At the HSE06 on r2SCAN geometries level, a Ga atom (bonded to 4 O; 2.53 Å from the defect) at interstitial H (charge -1; as H on metal; nearest metals Ga at 1.5 Å, Ga at 2.5 Å, Ga at 2.7 Å, In at 2.9 Å and In at 3.2 Å) in amorphous In-Ga-Zn-O (In:Ga:Zn = 2:3:1) (remark: such values missed their lab check; a learned potential made the glass; usually not the lowest form at this charge) shows a ⁷¹Ga quadrupolar coupling constant C_Q of -23.5 MHz.
According to r2SCAN, a Ga atom (neighbours O at 1.82, 1.87, 1.94, 1.95 and 2.05 Å; nearest metal Ga at 2.85 Å; 3.02 Å from the defect) at an O vacancy (charge +2; the missing O was bonded to 3 Ga; nearest metals Ga at 2.6 Å, Ga at 2.7 Å, Ga at 2.8 Å, Ga at 3.0 Å and Ga at 3.4 Å) in amorphous gallium-zinc oxide (5:1 Ga:Zn) (remark: such values missed their lab check; a learned potential made the glass; the sign means little, as η is near 1) has a ⁷¹Ga quadrupolar coupling constant C_Q of -14.1 MHz and an electric-field-gradient (EFG) asymmetry η of 0.91.